PSb3Sn2Zn2 (C2, #5), In_Zn, sublattice concentration 1/8 / r2SCAN (remark: doubtful) / substitution energy 0.46 eV
GaPdRu2Sc4 (R-3m, #166), Ag_Ru, sublattice concentration 1/8 / PBEsol / DOS near E_F (about ±0.4 eV) 0.532 states/eV per atom